Within optPBE-vdW, a (11-20) slab of hexagonal Ga2Tb [P6/mmm] (d_slab = 4.2 Å) is found to have a spin polarisation in the vicinity of the Fermi level of -69.00 % and a maximum local spin moment of 5.649 Bohr magnetons.
Substitutional Na on the La site (NaLa) in rhombohedral LaNiO3 [R-3c] (1/8 substitution) was studied in GGA-PBEsol, where its spin polarisation in the vicinity of the Fermi level equals -6.34 %.
cubic Co4TaZr [F-43m] was studied in r²SCAN, where its spin polarisation in the vicinity of the Fermi level equals 3.64 % and its maximum local spin moment equals 1.388 Bohr magnetons.
Within TASK, substitutional S on the O site (SO) (next to 1 Mn) in orthorhombic MnO8RuSr4 [Cmmm] (1/16 substitution) (remark: not the ground state; doubtful) is found to have a spin polarisation in the vicinity of the Fermi level of -16.72 %.